Computed values

| formula | space group | case | functional | remark | result |
|---|---|---|---|---|---|
| orthorhombic Al3PSb2(100) surface | Imm2, No. 44 | 6.3-Å-thick slab | LAK | doubtful: it includes the strain energy of another functional's geometry | surface energy 0.8 J/m^2 |
| tetragonal B2C2Pb | I4/mcm, No. 140 | - | PBE | - | average volume per atom 12 Å³/atom |
| β-MnO2 | - | neutral O monovacancy, oxygen-rich, 24 atoms/cell | PBEsol | - | formation energy 3.0 eV |
| alpha-H2LiN | I-4, No. 82 | neutral Li monovacancy (4-fold site), 32 atoms/cell | r2SCAN | - | net spin magnetic moment per cell 1 μ_B; largest atomic spin magnetic moment 0.158 μ_B |